Calculated properties

Task: estimate the first-order quasi-harmonic phonons in HSE06 (with r²SCAN's k-mesh correction) result for CsBaPO4 (P2_1/m, #11).
Answer: proportion of the positive thermal expansion contribution cancelled by negative-Grüneisen phonons at 300 K in HSE06 0.00 %